First-principles data

[r2SCAN] SnScBa2O6 [Fm-3m], substitutional bismuth on the tin site, 1 out of 4: unit-cell parameter a = 8.335 Å, average nearest-neighbor distance at the 6-coordinate dopant site = 2.080 Å, volume change per atom = 0.645 %
[HSE06] Rh4NbHf5(110) slab [P4/mmm], 7.0 Å slab: calculated bandgap = 0.0 eV
[r2SCAN+SOC] Nb3HfCa4N8 [R-3m], neutral nitrogen vacancy defect (next to 3 Ca and 3 Nb), 32 atoms per supercell, pure elements as reference (remark: doubtful: it includes the strain energy of another functional's geometry): ΔEf = 3.4 eV
[PBEsol] molybdenum diphosphide(100) slab [Cmc21], 6.2 Å slab: near-Fermi-level density of states (DOS, window half-width ≈ 0.2 eV) = 0.768 states/eV per atom
[PBEsol] Au4Pd5Mg4 [C2/m]: bulk modulus K = 131 GPa
[BEEF-vdW] CaMg2P2O8 [P-3], (10-11) surface, 11.5 Å film: calculated bandgap = 4.4 eV
[vdW-DF2] VAgRb2Se4(100) slab [Fddd], 7.4 Å slab: calculated bandgap = 0.0 eV
[r2SCAN] ScTi3 [Cmcm], (001) surface, 4.7 Å film: surface formation energy = 1.7 J/m2